| compound | space group | case | method | calculated E_g [eV] | experiment |
|---|---|---|---|---|---|
| MoWHfC2 | R3m, #160 | on the lattice of TiWMoC2 | r²SCAN+SOC | 0.00 | - |
| hcp Zn | P63/mmc | +3.6% uniaxial strain along [11-20] | rev-vdW-DF2 | 0.00 | unstrained Zn (P63/mmc): band gap 0 eV (a metal, no gap) |
| hexagonal lithium phosphide | P63/mmc, #194 | - | HSE06@PBE | 1.33 | - |
| Al2GaP2As | I-4m2, #119 | - | revPBE | 1.59 | - |